Calculated properties

- Hf$_{2}$VS$_{3}$Se$_{3}$ (No. 146): HSE net magnetic moment μ 0.13 μB per atom